DFT results

| formula | symmetry | functional | surface energy per unit area [J/m2] |
|---|---|---|---|
| (001)-oriented ordered Mg0.5Cd0.5Te surface | I-42d, tetragonal | r2SCAN+rVV10 | 0.54 |